[r2SCAN] AgCuHgSiSe4 (I-4), (102) surface: surface energy σ = 0.34 J m-2
[r2SCAN] Mn3WO6 (R-3), (11-20) surface plane: surface energy σ = 0.85 J m-2
[r²SCAN+rVV10] SrGaGe (P63/mmc), (10-13) surface: surface energy σ = 0.83 J m-2
[r2SCAN] YPb2 (Cmcm), (151) surface plane (remark: perhaps lowered by a distortion): surface energy σ = 0.75 J m-2
[r²SCAN+rVV10] PbGa2Te2Se2 (Cccm), (001) surface: surface energy σ = 0.29 J m-2
[r²SCAN+rVV10] K2SO3 (P-3m1), (10-12) surface plane: surface energy σ = 0.44 J m-2
[r2SCAN] SrPdIn (Pnma), (100) surface plane: surface energy σ = 0.88 J m-2
[r²SCAN+rVV10] In3Se4 (Fd-3m), (111) surface plane: surface energy σ = 0.21 J m-2
[PBEsol] ScHf2NbCo8 (R3m), (11-23) surface, no spin: surface energy σ = 2.79 J m-2
[r²SCAN+U] Li4Ni3Ti5O16 (P2/m), (001) surface plane: surface energy σ = 1.02 J m-2
[r2SCAN] Y2SiSe (I41/amd), (101) surface: surface energy σ = 0.96 J m-2
[r²SCAN+rVV10] Hg3AsF6 (P-31m), (10-11) surface: surface energy σ = 0.36 J m-2